Compound; Theory; Remark; Result
Pt(111)/GaF₃(0001); r2SCAN+rVV10; this method failed a lab check: work of separation; ideal work of separation (W_sep) 0.97 J m⁻²
LaTe(100)/cubic ZrO₂(111); r2SCAN+rVV10; this method failed a lab check: work of separation; ideal work of separation (W_sep) 0.78 J m⁻²
Im-3m Nb(110) on P42/mnm CrO2(100); r2SCAN+rVV10; -; "ideal work of separation (W_sep) 4.40 J m⁻²; shortest distance across the interface 2.03 angstrom; contact potential across the interface -1.70 eV"
Fm-3m Co2MnSi(211) on I4122 CdAs2(100); r2SCAN+rVV10; this method failed a lab check: work of separation; ideal work of separation (W_sep) 2.32 J m⁻²
ZnSe(100)/Pb₂ZrTiO₆(110) [perovskite (100)]; r2SCAN+rVV10; -; "ideal work of separation (W_sep) 1.10 J m⁻²; shortest distance across the interface 1.93 angstrom; interface dipole (ID) 0.78 eV"
P-3m1 Pr2O2Se(0001) on P4/nmm PbBrF(001); r2SCAN+rVV10; -; "ideal work of separation (W_sep) 0.29 J m⁻²; shortest distance across the interface 3.18 angstrom; interface dipole (ID) -0.06 eV"
P63/mmc WB2(0001) on P21/c Ca3WO6(010); r2SCAN+rVV10; this method failed a lab check: work of separation; ideal work of separation (W_sep) 2.19 J m⁻²
TiAl(110)/Te(101̄0); r2SCAN+rVV10; this method failed a lab check: work of separation; ideal work of separation (W_sep) 2.21 J m⁻²
Ag(001) on a ZnF₂(100) substrate; r2SCAN+rVV10; this method failed a lab check: a work of adhesion's change between two substrates; "separation work 0.47 J m⁻²; work of adhesion (capped at twice the metal surface energy) 0.47 J m⁻²; equilibrium wetting angle θeq 130 °"
Cu₃Au(111) on a C54-type TiSi₂(111) substrate; r2SCAN+rVV10; -; "separation work 2.62 J m⁻²; work of adhesion (capped at twice the metal surface energy) 2.62 J m⁻²; equilibrium wetting angle θeq 53 °; equilibrium interfacial distance d0 1.50 angstrom"
CaMg₂N₂(0001)/Ca₄As₂O(001); r2SCAN+rVV10; -; "ideal work of separation (W_sep) 0.85 J m⁻²; shortest distance across the interface 2.42 angstrom; interface dipole (ID) -0.50 eV"
R-3m Bi2Se3(0001) on P63mc CdSe(10-10); r2SCAN+rVV10; -; "ideal work of separation (W_sep) 0.34 J m⁻²; shortest distance across the interface 2.95 angstrom; interface dipole (ID) -0.51 eV"